DFT results

Task: estimate the r2SCAN result for an O atom (bonded to 1 In, 1 Ga and 1 Zn; to 2 In, 1 Ga and 1 Zn without the defect; 2.78 Å from the defect) at interstitial H (charge -1; as a hydroxyl; nearest metals Zn at 2.4 Å, In at 2.5 Å, Zn at 2.5 Å, Zn at 2.9 Å and Ga at 3.1 Å) in low-density non-crystalline InGaZnO4 (mass density 4.75 g/cm³) (remark: not checked against measurements; a learned potential made the glass; metals trap two of the electrons, and in HSE06 such forms are almost never as stable as charge +1; without the cell's charged background, about 0.2 eV higher per unit of positive charge; with the core hole its sign may differ).
Answer: initial-state ΔBE(O 1s) vs. the O mean in the defect-free film -0.38 eV and initial-state O 1s core-level binding energy shift relative to the same atom in the defect-free structure -0.57 eV